Measurements on AlN (P63mc) find a hole mobility of 14 cm²/(V s) (wurtzite, 300 K, intrinsic), a hole mobility of 14 cm²/(V s) (wurtzite, highest value) and a hole mobility of 14 cm²/(V s) (298 K). Within PBEsol on HSE06 bands + spin-orbit coupling, wurtzite AlN in P63mc, no. 186 is found to have a hole mobility at 300 K (in the basal plane) of 26.29 cm²/(V s), a hole mobility at 300 K (along c) of 154.5 cm²/(V s), a hole mobility at 300 K (along the stress) of 26.29 cm²/(V s) and a hole mobility at 300 K (across the stress, on average) of 90.40 cm²/(V s).
Within PBEsol on HSE06 bands + spin-orbit coupling, InGaN2 in P3m1 is found to have a hole mobility at 300 K (in the basal plane) of 56.19 cm²/(V s), a hole mobility at 300 K (along c) of 32.71 cm²/(V s), a hole mobility at 300 K (in the strained plane, on average) of 56.19 cm²/(V s) and a hole mobility at 300 K (normal to the strained plane) of 32.71 cm²/(V s).
InBN2 in P-4m2 was studied in PBEsol on HSE06 bands + spin-orbit coupling, where its hole mobility at 300 K (in the basal plane) equals 88.10 cm²/(V s), its hole mobility at 300 K (along c) equals 83.88 cm²/(V s), its hole mobility at 300 K (in the strained plane, on average) equals 88.10 cm²/(V s) and its hole mobility at 300 K (normal to the strained plane) equals 83.88 cm²/(V s).
ZnSiN2 in R3m, no. 160 was studied in PBEsol on HSE06 bands + spin-orbit coupling, where its hole mobility at 300 K (in the basal plane) equals 63.95 cm²/(V s), its hole mobility at 300 K (along c) equals 10.16 cm²/(V s), its hole mobility at 300 K (in the strained plane, on average) equals 63.95 cm²/(V s) and its hole mobility at 300 K (normal to the strained plane) equals 10.16 cm²/(V s).
In the lab, Ga0.5Al0.5N (alloy, wurtzite, P63mc) shows a hole mobility of 2.7 cm²/(V s) (film, 2.2e+17 carriers per cm³, p-type, Mg-doped, on AlN/sapphire template). CuAu-ordered Ga0.5Al0.5N was studied in PBEsol on HSE06 bands + spin-orbit coupling, where its hole mobility at 300 K (in the basal plane) equals 67.29 cm²/(V s), its hole mobility at 300 K (along c) equals 55.10 cm²/(V s), its hole mobility at 300 K (in the strained plane, on average) equals 67.29 cm²/(V s) and its hole mobility at 300 K (normal to the strained plane) equals 55.10 cm²/(V s).
Within PBEsol on HSE06 bands + spin-orbit coupling, AlBN2 in R3m, no. 160 is found to have a hole mobility at 300 K (in the basal plane) of 52.79 cm²/(V s), a hole mobility at 300 K (along c) of 11.16 cm²/(V s), a hole mobility at 300 K (in the strained plane, on average) of 31.97 cm²/(V s) and a hole mobility at 300 K (normal to the strained plane) of 52.79 cm²/(V s).
ordered In0.5Al0.5P in P3m1, no. 156 was studied in PBEsol on HSE06 bands + spin-orbit coupling, where its hole mobility at 300 K (in the basal plane) equals 181.4 cm²/(V s), its hole mobility at 300 K (along c) equals 76.41 cm²/(V s), its hole mobility at 300 K (in the strained plane, on average) equals 181.4 cm²/(V s) and its hole mobility at 300 K (normal to the strained plane) equals 76.41 cm²/(V s).
Within PBEsol on HSE06 bands + spin-orbit coupling, Al2PSb in P-4m2 is found to have a hole mobility at 300 K (in the basal plane) of 759.0 cm²/(V s), a hole mobility at 300 K (along the stress) of 759.0 cm²/(V s) and a hole mobility at 300 K (across the stress, on average) of 595.7 cm²/(V s).
Measurements on ZnS (phase not stated) find a hole mobility of 10 cm²/(V s) (300 K, high purity) and a hole mobility of 10 cm²/(V s) (300 K, high-purity). Within PBEsol on HSE06 bands + spin-orbit coupling, hexagonal ZnS is found to have a hole mobility at 300 K (in the basal plane) of 46.13 cm²/(V s), a hole mobility at 300 K (along c) of 30.81 cm²/(V s), a hole mobility at 300 K (along the stress) of 30.81 cm²/(V s) and a hole mobility at 300 K (across the stress, on average) of 46.13 cm²/(V s).
Within PBEsol on HSE06 bands + spin-orbit coupling, GaBNP in P3m1, no. 156 is found to have a hole mobility at 300 K (in the basal plane) of 270.7 cm²/(V s), a hole mobility at 300 K (along c) of 79.04 cm²/(V s), a hole mobility at 300 K (in the strained plane, on average) of 270.7 cm²/(V s) and a hole mobility at 300 K (normal to the strained plane) of 79.04 cm²/(V s).
ordered ZnS0.5Te0.5 in R3m, no. 160 was studied in PBEsol on HSE06 bands + spin-orbit coupling, where its hole mobility at 300 K (in the basal plane) equals 255.5 cm²/(V s), its hole mobility at 300 K (along c) equals 38.78 cm²/(V s), its hole mobility at 300 K (in the strained plane, on average) equals 255.5 cm²/(V s) and its hole mobility at 300 K (normal to the strained plane) equals 38.78 cm²/(V s).
Within PBEsol on HSE06 bands + spin-orbit coupling, BeCdSSe in P3m1, no. 156 is found to have a hole mobility at 300 K (in the basal plane) of 80.08 cm²/(V s), a hole mobility at 300 K (along c) of 29.59 cm²/(V s), a hole mobility at 300 K (in the strained plane, on average) of 80.08 cm²/(V s) and a hole mobility at 300 K (normal to the strained plane) of 29.59 cm²/(V s).
Within PBEsol on HSE06 bands + spin-orbit coupling, ordered Sc0.5Al0.5N in R-3m, no. 166 (remark: doubtful) is found to have a hole mobility at 300 K (in the basal plane) of 181.6 cm²/(V s), a hole mobility at 300 K (along c) of 626.0 cm²/(V s), a hole mobility at 300 K (in the strained plane, on average) of 181.6 cm²/(V s) and a hole mobility at 300 K (normal to the strained plane) of 626.0 cm²/(V s).
In experiments on BN (cubic, F-43m), the hole mobility is 500 cm²/(V s) (300 K, p-type, acceptor concentration 5e18 cm-3) and the hole mobility is 500 cm²/(V s) (300 K). Within PBEsol on HSE06 bands + spin-orbit coupling, BN in P-6m2, no. 187 is found to have a hole mobility at 300 K (in the basal plane) of 133.3 cm²/(V s), a hole mobility at 300 K (along c) of 8.709 cm²/(V s), a hole mobility at 300 K (in the strained plane, on average) of 133.3 cm²/(V s) and a hole mobility at 300 K (normal to the strained plane) of 8.709 cm²/(V s).
SrGaGeH in P3m1, no. 156 was studied in PBEsol on HSE06 bands + spin-orbit coupling, where its hole mobility at 300 K (in the basal plane) equals 429.2 cm²/(V s), its hole mobility at 300 K (along c) equals 218.5 cm²/(V s), its hole mobility at 300 K (in the strained plane, on average) equals 429.2 cm²/(V s) and its hole mobility at 300 K (normal to the strained plane) equals 218.5 cm²/(V s).
Within PBEsol on HSE06 bands + spin-orbit coupling, ScInGaN3 in P3m1, no. 156 is found to have a hole mobility at 300 K (in the basal plane) of 69.89 cm²/(V s), a hole mobility at 300 K (along c) of 105.5 cm²/(V s), a hole mobility at 300 K (in the strained plane, on average) of 69.89 cm²/(V s) and a hole mobility at 300 K (normal to the strained plane) of 105.5 cm²/(V s).